DFT results

| formula | space group | functional | V/N [Å³/atom] |
|---|---|---|---|
| trigonal RbHgSbCl6 | P312, #149 | r²SCAN+rVV10 | 32.1 |
| K3Ce2TmS6 | C2/m | r²SCAN+rVV10 | 26.8 |
| triclinic CaSe4Br6 | P-1, #2 | r²SCAN+rVV10 | 29.8 |
| monoclinic Ni3Pt7 | C2/m, #12 | r2SCAN | 14.1 |